First-principles data

MoI4 adsorbed on Mo(110) precovered with 10.7 NH per nm², 1.12 nm² cell
functional: rev-vdW-DF2
remark: this method missed its lab check on clean surfaces; the layer rearranges into a higher form than its reference, and a lower one may exist
chemisorption or physisorption energy (negative if bound): -2.91 eV